Compound; Space group; System; Functional; Remark; Initial-state B 1s BE shift vs. pristine bulk (one atom, 4.0 Å from defect center) [eV]
h-BN; P63/mmc; B on N's site next to O on N's site, at the measured lattice, charge +1; DFT-r2SCAN; such values missed their lab check, which had only other elements; 1.15